DFT results

According to r²SCAN, sulfur on the oxygen site in Ba2ScAuO6 (Fm-3m) (1-in-24 replacement) has an a-axis length of 8.276 Å, an average distance from the impurity site to the 2 nearest atoms of 2.284 Å and a per-atom volume change ΔV/V0 of 3.217 %.
At the rVV10 level, Hf4ZrS5Se5 (Cm) shows a bulk elastic modulus of 37 GPa.
According to vdW-DF-cx, the (001) surface of Mn2Fe (C2/c) (3.9 Å film) has a N(E) within ~0.2 eV of EF of 1.132 states/eV per atom.
At the r2SCAN+SOC level, magnesium on the indium site in LaCuIn (P31m) (1-in-9 replacement) shows a N(E) within ~0.4 eV of EF of 0.635 states/eV per atom.
According to r²SCAN, the (100) surface plane of YPd2Si2 (I4/mmm) (film thickness 10.2 Å) has a N(E) within ~0.2 eV of EF of 0.549 states/eV per atom.
According to HSE12, the (110) surface plane of Sc5FeZn4 (P4/mmm) (film thickness 9.1 Å) (remark: doubtful) has a work function of 3.80 eV.
According to r²SCAN, a neutral indium-site vacancy in InGaAl2P4 (P-4m2) (cell size N_atoms = 32) (remark: doubtful: the moment doesn't fit the electron count, so bands are partly filled on this k-mesh) has a computed largest eigenvalue gap in the neighborhood of the Fermi level of 0.814 eV and a computed energy separation between the highest filled and lowest empty states of 0.000 eV.
According to HSE06, palladium on the nickel site in ZrNiAuAl (P-6m2) (1-in-8 replacement) has a substitution energy E_sub of -0.73 eV.
According to mTASK, the (10-10) surface plane of Sc3NiAu2 (P-3m1) (film thickness 8.0 Å) has a computed Eg of 0.00 eV.
According to r²SCAN, Na substituting for Sr in Sr6TaO8 (Fm-3m) (1 in 12) has a substitution energy E_sub of 0.07 eV.
At the vdW-DF2 level, the (101) surface plane of Li4SSe (P4/mmm) (film thickness 13.4 Å) (remark: doubtful: it includes the strain energy of another functional's geometry) shows a surface energy γ of 0.36 J/m2.
According to r2SCAN+D3(BJ), the (11-20) surface plane of Mg2Cd3S3Te2 (R3m) (film thickness 8.5 Å) has a surface energy γ of 0.44 J/m2.